Relaxed structures from a DFT study of these cases:
- the sublimation Cu4(C3H9O3P)4(O2CCF3)4(s) → Cu4(C3H9O3P)4(O2CCF3)4(g) (C3H9O3P has SMILES COP(OC)OC); molecular crystal, an ordered model of a disordered crystal
- the sublimation 1/4 Cu4(C3H9O3P)4(O2CCF3)4(s) → CuC5F3H9O5P(g) (C3H9O3P has SMILES COP(OC)OC); molecular crystal, an ordered model of a disordered crystal
- gaseous Cu4(C3H9O3P)4(O2CCF3)4 in the saturated vapor over solid Cu4(C3H9O3P)4(O2CCF3)4 (C3H9O3P has SMILES COP(OC)OC); molecular crystal, an ordered model of a disordered crystal
- gaseous CuC5F3H9O5P in the saturated vapor over solid Cu4(C3H9O3P)4(O2CCF3)4 (C3H9O3P has SMILES COP(OC)OC); molecular crystal, an ordered model of a disordered crystal
- gaseous Cu4(C3H9O3P)4(O2CCF3)4 (C3H9O3P has SMILES COP(OC)OC); an ordered model of a disordered crystal
- gaseous CuC5F3H9O5P, the monomer of Cu4(C3H9O3P)4(O2CCF3)4 (C3H9O3P has SMILES COP(OC)OC); an ordered model of a disordered crystal

They can include metastable forms, forms that only their symmetry keeps from distorting, and reference structures, such as a clean host or a free molecule. Many lattices were held, and may come from another functional.

A free molecule (5 C, 1 Cu, 3 F, 9 H, 5 O and 1 P atoms), relaxed in rev-vdW-DF2:
24
pbc="F F F"
H 2.208 2.022 2.867
H 3.821 1.584 2.196
H 2.746 2.712 1.294
H 1.363 0.673 -2.3
H 1.421 2.45 -2.558
H 2.782 1.621 -1.725
H -1.926 0.625 0.824
H -2.013 1.862 2.127
H -1.647 2.37 0.441
O -2.558 -1.845 -0.089
F -2.479 -4.074 -2.531
F -3.872 -4.073 -0.837
F -1.958 -5.129 -0.669
O -0.603 -2.712 -0.87
O 2.242 0.665 1.27
O 1.016 1.906 -0.626
O -0.104 1.441 1.515
Cu 0.179 -1.14 -0.256
C -1.881 -2.716 -0.639
C 2.783 1.833 1.952
C 1.692 1.636 -1.878
C -1.518 1.579 1.192
C -2.561 -4.011 -1.167
P 0.867 0.72 0.467
